Calculated properties

formula, case, functional, remark, ⁶⁹Ga A-tensor eigenvalue of least magnitude [MHz], middle principal value of A(⁶⁹Ga) by magnitude [MHz], principal value of A(⁶⁹Ga) with the greatest magnitude [MHz]
alpha-gallium mononitride, "Zn–F defect pair (Zn_Ga–F_N), charge 0, spin 1/2, about C1 symmetry, nucleus: Ga with 4 N at 1.94 to 1.95 Å, 3.16 Å from the atom with the most spin", HSE06, this charge is never the stable one; the isotropic part lacks core polarization, 73.1, 73.6, 83.0